DFT results

Compound & Space group & System & measured & Method & Remark & Result \\
\hline
ordered PbSe0.75S0.25 & Pm-3m, No. 221 & - & - & r2SCAN & - & lowest zone-center optical phonon frequency (negative if imaginary) -46.76 1/cm \\
AlSi2TaO8 & I-4m2, No. 119 & - & - & SevenNet-0 (machine-learned potential) & - & lowest zone-center optical phonon frequency (negative if imaginary) -155.5 1/cm \\
KBiO2 & R-3m & - & - & SevenNet-0 (machine-learned potential) & - & lowest zone-center optical phonon frequency (negative if imaginary) -40.83 1/cm \\
CdSnN2 (cadmium tin nitride) & R3m, No. 160 & on the lattice of ZnSnN2 & - & MACE-MPA-0 (machine-learned potential) & - & lowest zone-center optical phonon frequency (negative if imaginary) 22.41 1/cm \\
AgInS2 (silver indium disulfide) & I-42d, No. 122 & on the lattice of AgInSe2 & - & MACE-MPA-0+D3(BJ) (machine-learned potential) & - & lowest zone-center optical phonon frequency (negative if imaginary) 41.46 1/cm \\
HfZr2SiO8 & Cmm2, No. 35 & - & - & PBE & - & lowest zone-center optical phonon frequency (negative if imaginary) -28.36 1/cm; relative permittivity ε_r (electronic contribution, averaged over directions) 4.808; isotropically averaged refractive index n(λ → ∞) 2.193 \\
ordered InSe0.25S0.75 & P3m1, No. 156 & - & - & PET-OMAD-S+D3(BJ) (machine-learned potential) & - & lowest zone-center optical phonon frequency (negative if imaginary) 23.80 1/cm \\
Al2NP & P3m1, No. 156 & -1.2% uniaxial strain along [1-100] & - & PBE & doubtful: the k-mesh, or the interpolation on it, may be too coarse & lowest zone-center optical phonon frequency (negative if imaginary) 145.5 1/cm \\
HfSe & P-6m2 & on the lattice of HfS & - & r2SCAN & - & lowest zone-center optical phonon frequency (negative if imaginary) 261.4 1/cm \\
In4P2AsSb & P-42m, No. 111 & - & - & MACE-MPA-0+D3(BJ) (machine-learned potential) & - & lowest zone-center optical phonon frequency (negative if imaginary) 49.19 1/cm \\
PdTe2 (palladium ditelluride) & P-3m1, No. 164 & +3.6% biaxial strain in the (0001) plane & - & PBEsol & - & lowest zone-center optical phonon frequency (negative if imaginary) 63.55 1/cm \\
ordered GaTe0.5Se0.5 & - & sheet, +1% uniaxial strain in its plane, at right angles to a shortest lattice vector & - & SevenNet-l3i5+D3(BJ) (machine-learned potential) & - & lowest zone-center optical phonon frequency (negative if imaginary) 35.36 1/cm \\
S (elemental sulfur) & P3_221, No. 154 & +0.75% biaxial strain in the (0001) plane & - & r2SCAN+D3(BJ) & - & lowest zone-center optical phonon frequency (negative if imaginary) 21.71 1/cm \\
ScCuTe2 & P3m1, No. 156 & +2% uniaxial strain along [11-20] & - & PET-OMat-S+D3(BJ) (machine-learned potential) & - & lowest zone-center optical phonon frequency (negative if imaginary) 69.07 1/cm \\
rutile germanium(IV) oxide & - & -1.6% uniaxial strain along [100] & - & WC & - & lowest zone-center optical phonon frequency (negative if imaginary) 120.0 1/cm \\
β-gallium monosulfide & P6_3/mmc, No. 194 & +2% biaxial strain in the (0001) plane, other dimensions held & - & PBE+D3(BJ) & - & lowest zone-center optical phonon frequency (negative if imaginary) 21.30 1/cm \\
Rb2Ca2AsSb & P4mm, No. 99 & +1% biaxial strain in the (001) plane & - & PBEsol & - & lowest zone-center optical phonon frequency (negative if imaginary) 39.61 1/cm \\
In2GaN2Sb & P3m1, No. 156 & - & - & PET-OMAD-S (machine-learned potential) & - & lowest zone-center optical phonon frequency (negative if imaginary) 28.68 1/cm \\
Ga3P2As & Imm2, No. 44 & - & - & r2SCAN+D3(BJ)-ATM & - & lowest zone-center optical phonon frequency (negative if imaginary) 91.64 1/cm; relative permittivity ε_r (electronic contribution, averaged over directions) 9.907; isotropically averaged refractive index n(λ → ∞) 3.148 \\
Ge2Si & I-4m2, No. 119 & +2% biaxial strain in the (001) plane & - & Tersoff (force field) & - & lowest zone-center optical phonon frequency (negative if imaginary) 133.1 1/cm \\
SiC (carborundum) & P-6m2, No. 187 & -2% uniaxial strain along [1-100] & - & r2SCAN+rVV10 & - & lowest zone-center optical phonon frequency (negative if imaginary) 58.60 1/cm \\
lonsdaleite-type elemental tin & - & -2% biaxial strain in the (11-20) plane & - & PET-OMat-S (machine-learned potential) & - & lowest zone-center optical phonon frequency (negative if imaginary) 25.88 1/cm \\
ordered LaSb0.25As0.75 & Pm-3m, No. 221 & - & - & PBE & doubtful: the k-mesh, or the interpolation on it, may be too coarse & lowest zone-center optical phonon frequency (negative if imaginary) 54.89 1/cm \\
FeCoNi2Si8 & Cm, No. 8 & - & - & SevenNet-0 (machine-learned potential) & - & lowest zone-center optical phonon frequency (negative if imaginary) 66.48 1/cm \\
ε-iron monosilicide & - & -0.8% uniaxial strain along [111] & - & r2SCAN & - & lowest zone-center optical phonon frequency (negative if imaginary) 233.1 1/cm \\
Na3VO4 (trisodium orthovanadate) & I-42m, No. 121 & - & - & PBE & - & lowest zone-center optical phonon frequency (negative if imaginary) 136.2 1/cm; relative permittivity ε_r (electronic contribution, averaged over directions) 2.644; isotropically averaged refractive index n(λ → ∞) 1.626; optical anisotropy Δn (n_e − n_o) -0.003 \\
MoSi2-type OsAl2 & - & -0.8% biaxial strain in the (001) plane & - & PBEsol & - & lowest zone-center optical phonon frequency (negative if imaginary) 256.7 1/cm \\
MoS2 (moly disulfide) & - & sheet, +0.8% uniaxial strain in its plane, at right angles to a shortest lattice vector & - & non-SCC DFTB+LJ (tight binding) & - & lowest zone-center optical phonon frequency (negative if imaginary) 479.2 1/cm \\
In3AlSbAs3 & P3m1 & - & - & PBE+D3 & - & lowest zone-center optical phonon frequency (negative if imaginary) 31.03 1/cm \\
TiN (titanium(III) nitride) & - & -1.5% biaxial strain in the (001) plane & - & MEAM (force field) & - & lowest zone-center optical phonon frequency (negative if imaginary) 431.6 1/cm \\
ordered HfS1.5Se0.5 & - & sheet & - & r2SCAN & - & lowest zone-center optical phonon frequency (negative if imaginary) 55.51 1/cm \\
Si (elemental silicon) & I-43m, No. 217 & +1.2% uniaxial strain along [001] & unstrained Si (Fd-3m): electronic permittivity 11.9 (300 K) & PBE & - & lowest zone-center optical phonon frequency (negative if imaginary) 117.9 1/cm; relative permittivity ε_r (electronic contribution, averaged over directions) 12.06 \\